{"compound": "Na3H2Cl", "space_group": "P-3m1", "method": "DFT (r2SCAN)", "Cl NQCC (absolute value) [MHz]": 7.24, "highest Cl NQR frequency [MHz]": 3.62}